Relaxed structures from a DFT study of these cases:
- a 2-atom Mg cluster on bare MgO(100)
- a single Mg adatom on bare MgO(100)
- a 3-atom Mg cluster on bare MgO(100)
- a 4-atom Mg cluster on bare MgO(100)
- a 5-atom Mg cluster on bare MgO(100)
- a 6-atom Mg cluster on bare MgO(100)

They can include metastable forms and reference structures, such as a clean host or a free molecule. Learned potentials proposed many of the starting structures, and made any amorphous part.

A slab (Mg54O48), relaxed in PBEsol with the first 32 atoms held:
102
Lattice="11.8655 0 0 0 11.8655 0 0 0 22.7" pbc="T T F"
O 1.465 1.476 2
O 4.431 1.476 2
O 7.398 1.476 2
O 10.364 1.476 2
Mg 2.948 2.96 2.04
Mg 5.915 2.96 2.04
Mg 8.881 2.96 2.04
Mg 11.847 2.96 2.04
O 1.465 4.443 2
O 4.431 4.443 2
O 7.398 4.443 2
O 10.364 4.443 2
Mg 2.948 5.926 2.04
Mg 5.915 5.926 2.04
Mg 8.881 5.926 2.04
Mg 11.847 5.926 2.04
O 1.465 7.409 2
O 4.431 7.409 2
O 7.398 7.409 2
O 10.364 7.409 2
Mg 2.948 8.892 2.04
Mg 5.915 8.892 2.04
Mg 8.881 8.892 2.04
Mg 11.847 8.892 2.04
O 1.465 10.376 2
O 4.431 10.376 2
O 7.398 10.376 2
O 10.364 10.376 2
Mg 2.948 11.859 2.04
Mg 5.915 11.859 2.04
Mg 8.881 11.859 2.04
Mg 11.847 11.859 2.04
Mg 1.449 1.476 4.148
Mg 4.447 1.476 4.148
Mg 7.405 1.476 4.13
Mg 10.356 1.476 4.13
O 5.902 2.964 4.149
O 8.881 2.963 4.113
O 11.86 2.964 4.149
Mg 1.457 4.447 4.139
Mg 4.439 4.447 4.139
Mg 7.405 4.443 4.127
Mg 10.357 4.443 4.127
O 5.911 5.921 4.128
O 8.881 5.93 4.113
O 11.851 5.921 4.128
Mg 1.461 7.409 4.132
Mg 4.435 7.409 4.132
Mg 7.407 7.409 4.119
Mg 10.355 7.409 4.119
O 5.911 8.897 4.128
O 8.881 8.888 4.113
O 11.851 8.897 4.128
Mg 1.457 10.372 4.139
Mg 4.439 10.371 4.139
Mg 7.405 10.376 4.127
Mg 10.357 10.376 4.127
O 5.902 11.855 4.149
O 8.881 11.855 4.113
O 11.86 11.855 4.149
O 2.948 2.964 4.177
O 2.948 5.911 4.153
O 2.948 8.907 4.152
O 2.948 11.855 4.177
O 7.428 1.476 6.217
O 10.334 1.476 6.217
Mg 8.881 2.963 6.23
O 7.415 4.458 6.227
O 10.347 4.458 6.227
Mg 8.881 5.926 6.221
Mg 5.961 5.957 6.22
Mg 11.801 5.957 6.22
O 1.442 7.409 6.222
O 4.454 7.409 6.222
O 7.416 7.409 6.238
O 10.346 7.409 6.238
Mg 5.961 8.861 6.22
Mg 8.881 8.892 6.221
Mg 11.801 8.861 6.22
O 7.415 10.36 6.227
O 10.347 10.36 6.227
Mg 8.881 11.855 6.23
Mg 2.948 0 6.257
O 1.447 1.476 6.302
O 4.449 1.476 6.302
Mg 2.948 2.953 6.257
Mg 6.004 2.962 6.28
Mg 11.758 2.962 6.28
Mg 2.948 5.991 6.272
Mg 2.948 8.828 6.271
Mg 6.004 11.856 6.28
Mg 11.758 11.856 6.28
O 1.448 4.466 6.361
O 4.448 4.466 6.36
O 1.449 10.352 6.361
O 4.448 10.352 6.361
Mg 1.452 4.39 8.544
Mg 4.443 4.391 8.544
Mg 1.452 10.428 8.544
Mg 4.443 10.428 8.544
Mg 1.36 1.476 8.575
Mg 4.535 1.477 8.575

A slab (Mg54O48), relaxed in rev-vdW-DF2 with the first 32 atoms held:
102
Lattice="11.8655 0 0 0 11.8655 0 0 0 22.7" pbc="T T F"
O 1.465 1.476 2
O 4.431 1.476 2
O 7.398 1.476 2
O 10.364 1.476 2
Mg 2.948 2.96 2.04
Mg 5.915 2.96 2.04
Mg 8.881 2.96 2.04
Mg 11.847 2.96 2.04
O 1.465 4.443 2
O 4.431 4.443 2
O 7.398 4.443 2
O 10.364 4.443 2
Mg 2.948 5.926 2.04
Mg 5.915 5.926 2.04
Mg 8.881 5.926 2.04
Mg 11.847 5.926 2.04
O 1.465 7.409 2
O 4.431 7.409 2
O 7.398 7.409 2
O 10.364 7.409 2
Mg 2.948 8.892 2.04
Mg 5.915 8.892 2.04
Mg 8.881 8.892 2.04
Mg 11.847 8.892 2.04
O 1.465 10.376 2
O 4.431 10.376 2
O 7.398 10.376 2
O 10.364 10.376 2
Mg 2.948 11.859 2.04
Mg 5.915 11.859 2.04
Mg 8.881 11.859 2.04
Mg 11.847 11.859 2.04
Mg 7.405 1.476 4.147
Mg 10.357 1.476 4.147
O 8.881 2.963 4.129
Mg 7.405 4.442 4.144
Mg 10.357 4.442 4.144
O 5.91 5.921 4.145
O 8.881 5.93 4.13
O 11.851 5.921 4.145
Mg 1.462 7.409 4.149
Mg 4.435 7.409 4.149
Mg 7.407 7.409 4.136
Mg 10.355 7.409 4.136
O 5.91 8.897 4.145
O 8.881 8.889 4.129
O 11.851 8.897 4.145
Mg 7.405 10.376 4.143
Mg 10.357 10.376 4.143
O 8.881 11.856 4.129
Mg 1.45 1.476 4.166
Mg 4.446 1.476 4.165
O 2.948 2.963 4.195
O 5.901 2.964 4.165
O 11.861 2.964 4.165
Mg 1.457 4.446 4.154
Mg 4.439 4.446 4.154
O 2.948 5.91 4.169
O 2.948 8.908 4.169
Mg 1.457 10.372 4.154
Mg 4.439 10.372 4.153
O 2.948 11.855 4.195
O 5.901 11.855 4.165
O 11.861 11.855 4.165
O 7.424 1.476 6.246
O 10.338 1.476 6.247
O 1.447 1.476 6.336
O 4.449 1.476 6.336
Mg 2.948 2.954 6.291
Mg 5.997 2.962 6.311
Mg 8.881 2.963 6.267
Mg 11.765 2.962 6.311
O 7.412 4.457 6.255
O 10.349 4.457 6.255
Mg 8.881 5.926 6.259
Mg 2.948 5.985 6.301
Mg 5.958 5.955 6.253
Mg 11.804 5.955 6.253
O 1.445 7.409 6.251
O 4.452 7.409 6.251
O 7.414 7.409 6.267
O 10.348 7.409 6.267
Mg 2.948 8.834 6.301
Mg 5.958 8.863 6.253
Mg 8.881 8.893 6.259
Mg 11.804 8.863 6.253
O 7.412 10.362 6.255
O 10.35 10.362 6.255
Mg 2.948 11.864 6.291
Mg 5.997 11.856 6.311
Mg 8.881 11.856 6.267
Mg 11.765 11.856 6.311
O 1.45 4.464 6.397
O 4.447 4.464 6.397
O 1.45 10.355 6.397
O 4.447 10.355 6.397
Mg 1.444 4.4 8.631
Mg 4.45 4.4 8.63
Mg 1.446 10.42 8.631
Mg 4.451 10.418 8.63
Mg 1.354 1.477 8.656
Mg 4.541 1.476 8.656

A slab (Mg54O48, net moment 2 μB), relaxed in PBEsol with the first 32 atoms held:
102
Lattice="11.8655 0 0 0 11.8655 0 0 0 22.7" pbc="T T F"
O 1.465 1.476 2
O 4.431 1.476 2
O 7.398 1.476 2
O 10.364 1.476 2
Mg 2.948 2.96 2.04
Mg 5.915 2.96 2.04
Mg 8.881 2.96 2.04
Mg 11.847 2.96 2.04
O 1.465 4.443 2
O 4.431 4.443 2
O 7.398 4.443 2
O 10.364 4.443 2
Mg 2.948 5.926 2.04
Mg 5.915 5.926 2.04
Mg 8.881 5.926 2.04
Mg 11.847 5.926 2.04
O 1.465 7.409 2
O 4.431 7.409 2
O 7.398 7.409 2
O 10.364 7.409 2
Mg 2.948 8.892 2.04
Mg 5.915 8.892 2.04
Mg 8.881 8.892 2.04
Mg 11.847 8.892 2.04
O 1.465 10.376 2
O 4.431 10.376 2
O 7.398 10.376 2
O 10.364 10.376 2
Mg 2.948 11.859 2.04
Mg 5.915 11.859 2.04
Mg 8.881 11.859 2.04
Mg 11.847 11.859 2.04
Mg 1.472 1.482 4.128
Mg 4.424 1.482 4.128
Mg 7.393 1.484 4.147
Mg 10.369 1.484 4.147
O 2.948 2.967 4.117
O 5.92 2.954 4.135
O 11.842 2.954 4.135
Mg 1.47 4.449 4.125
Mg 4.427 4.449 4.124
Mg 7.396 4.448 4.134
Mg 10.366 4.448 4.134
O 2.948 5.926 4.119
O 5.909 5.926 4.119
O 8.881 5.925 4.121
O 11.853 5.926 4.119
Mg 1.471 7.403 4.124
Mg 4.426 7.403 4.124
Mg 7.397 7.403 4.133
Mg 10.365 7.403 4.133
O 2.948 8.887 4.119
O 5.918 8.897 4.134
O 11.843 8.897 4.134
Mg 1.471 10.373 4.13
Mg 4.425 10.373 4.13
Mg 7.391 10.367 4.148
Mg 10.371 10.367 4.148
O 2.948 11.859 4.119
O 8.881 2.941 4.163
O 8.881 8.91 4.163
O 5.932 11.86 4.157
O 8.881 11.856 4.203
O 11.83 11.86 4.158
O 1.486 1.494 6.229
O 4.41 1.494 6.229
Mg 0.027 3.006 6.227
Mg 2.948 2.968 6.224
Mg 5.869 3.006 6.227
O 1.476 4.455 6.248
O 4.42 4.455 6.248
O 7.383 4.461 6.235
O 10.379 4.461 6.235
Mg 2.948 5.927 6.221
Mg 5.909 5.926 6.228
Mg 8.881 5.925 6.237
Mg 11.853 5.926 6.228
O 1.477 7.398 6.246
O 4.419 7.398 6.246
O 7.384 7.39 6.231
O 10.378 7.39 6.231
Mg 0.031 8.842 6.222
Mg 5.865 8.842 6.221
Mg 2.948 8.888 6.226
O 1.484 10.365 6.234
O 4.413 10.365 6.234
Mg 2.948 11.86 6.23
Mg 0.079 0.007 6.264
Mg 5.817 0.007 6.264
Mg 8.881 3.05 6.293
Mg 8.881 8.796 6.295
Mg 8.881 11.859 6.28
O 7.372 1.494 6.376
O 10.39 1.494 6.376
O 7.362 10.348 6.375
O 10.4 10.348 6.375
Mg 7.31 10.442 8.492
Mg 10.452 10.442 8.492
Mg 7.414 1.541 8.569
Mg 10.347 1.541 8.569
Mg 8.882 8.618 10.179
Mg 8.881 11.671 10.741

A slab (Mg54O48), relaxed in rev-vdW-DF2 with the first 32 atoms held:
102
Lattice="11.8655 0 0 0 11.8655 0 0 0 22.7" pbc="T T F"
O 1.465 1.476 2
O 4.431 1.476 2
O 7.398 1.476 2
O 10.364 1.476 2
Mg 2.948 2.96 2.04
Mg 5.915 2.96 2.04
Mg 8.881 2.96 2.04
Mg 11.847 2.96 2.04
O 1.465 4.443 2
O 4.431 4.443 2
O 7.398 4.443 2
O 10.364 4.443 2
Mg 2.948 5.926 2.04
Mg 5.915 5.926 2.04
Mg 8.881 5.926 2.04
Mg 11.847 5.926 2.04
O 1.465 7.409 2
O 4.431 7.409 2
O 7.398 7.409 2
O 10.364 7.409 2
Mg 2.948 8.892 2.04
Mg 5.915 8.892 2.04
Mg 8.881 8.892 2.04
Mg 11.847 8.892 2.04
O 1.465 10.376 2
O 4.431 10.376 2
O 7.398 10.376 2
O 10.364 10.376 2
Mg 2.948 11.859 2.04
Mg 5.915 11.859 2.04
Mg 8.881 11.859 2.04
Mg 11.847 11.859 2.04
Mg 1.472 1.484 4.146
Mg 4.424 1.484 4.145
O 2.948 2.965 4.136
Mg 1.469 4.448 4.144
Mg 4.428 4.448 4.144
Mg 7.395 4.448 4.15
Mg 10.367 4.448 4.15
O 2.948 5.926 4.137
O 5.909 5.926 4.136
O 8.881 5.926 4.135
O 11.853 5.926 4.136
Mg 1.47 7.402 4.143
Mg 4.426 7.402 4.143
Mg 7.395 7.401 4.149
Mg 10.367 7.401 4.149
O 2.948 8.89 4.14
Mg 1.471 10.372 4.148
Mg 4.425 10.372 4.148
O 2.948 11.858 4.138
Mg 7.394 1.486 4.161
Mg 10.368 1.486 4.161
O 8.881 2.942 4.172
O 5.919 2.954 4.152
O 11.843 2.954 4.152
O 5.92 8.899 4.152
O 8.881 8.913 4.179
O 11.842 8.899 4.152
Mg 7.392 10.368 4.158
Mg 10.37 10.368 4.158
O 5.932 11.858 4.171
O 8.881 11.853 4.215
O 11.83 11.858 4.171
Mg 0.058 0.012 6.276
Mg 5.838 0.012 6.276
Mg 8.881 0.003 6.312
O 1.481 1.488 6.263
O 4.415 1.488 6.262
Mg 0.018 3.001 6.272
Mg 2.948 2.967 6.265
Mg 5.878 3.001 6.272
Mg 8.881 3.034 6.311
O 1.474 4.452 6.279
O 4.422 4.452 6.278
O 7.387 4.457 6.262
O 10.374 4.457 6.262
Mg 2.948 5.925 6.262
Mg 5.91 5.924 6.267
Mg 8.881 5.922 6.269
Mg 11.851 5.924 6.267
O 1.476 7.399 6.276
O 4.42 7.399 6.276
O 7.387 7.393 6.256
O 10.375 7.393 6.256
Mg 0.026 8.842 6.262
Mg 5.87 8.842 6.262
Mg 8.881 8.803 6.311
Mg 2.948 8.887 6.269
O 1.476 10.37 6.273
O 4.421 10.37 6.273
Mg 2.948 11.862 6.267
O 7.381 1.49 6.393
O 10.381 1.49 6.394
O 7.367 10.357 6.424
O 10.395 10.357 6.424
Mg 7.287 10.379 8.583
Mg 10.476 10.379 8.583
Mg 7.386 1.594 8.715
Mg 10.373 1.594 8.714
Mg 8.882 8.445 10.155
Mg 8.883 11.516 10.974
